DyPtAs (P6_3/mmc, No. 194) | r²SCAN | plasma energy ħω_p along a: 2.7 eV | c-axis plasma frequency: 3.5 eV
Ge3(PO4)F3 (P1) | r²SCAN | percent change in lattice parameter a per 1% change in volume: 0.10 | percent change in lattice parameter b per 1% change in volume: 0.52 | percentage change in lattice constant c for a volume change of 1%: 0.20
Sr4CoSbO8 (Cmmm) | r2SCAN+U (remark: has imaginary modes) | upper limit of the phonon spectrum: 764 1/cm
Fe3(O2)4(PO4)2 (C2/m, No. 12) | r2SCAN+U | first moment of the normalized iron partial phonon density of states: 208 1/cm | first moment of the normalized phosphorus partial phonon density of states: 619 1/cm | first moment of the normalized oxygen partial phonon density of states: 444 1/cm
BaNpO4(OH)·H2O (P-1, No. 2) | r²SCAN | ν of the strongest IR band: 3549 1/cm | integrated molar absorption coefficient of the strongest IR band: 1155 km/mol | total intensity of the IR-active modes: 8106 km/mol | frequency of the highest polar LO mode: 3624 1/cm
tetragonal samarium vanadate (I4_1/amd, No. 141), hole carriers | HSE | (S²σ/τ)_max at T = 300 K: 23 ×10¹⁰ W/(m K² s) | (S²σ/τ)_max at T = 600 K: 50 ×10¹⁰ W/(m K² s) | (S²σ/τ)_max at T = 900 K: 61 ×10¹⁰ W/(m K² s)
BaSrO2 (R-3m, No. 166) | r²SCAN | optical dielectric constant: 3.74 | ionic dielectric constant ε_ion: 25.0 | refractive index n: 1.93 | refractive index anisotropy (Δn): 0.002 | sub-gap reflectivity R: 0.101 | high-frequency polarizability α∞: 8.73 Å³ per formula unit
Li2CuSb (F-43m) | r²SCAN (remark: signs depend on the cell's orientation) | purely electronic Pockels coefficient r41: -2.60 pm/V